Simulation summary

Formula, Space group, Theory, Transverse speed of sound in a polycrystal [km/s], Elastic Debye temperature [K]
Y2Sc4InGaN8, Pm, PET-OMAD-S+D3(BJ) (machine-learned potential), 4.456, 651.0
LaYNb2O8, C2, r2SCAN, 3.051, 431.4